Simulation summary

Calculations on Ta3W5 (Pmmm) with MACE-MPA-0 (machine-learned potential) yield a compression modulus of 322 GPa.

With GGA-PBEsol, we obtain for ZnHgSeTe (R3m) a ΔE_f of -0.29 eV/atom.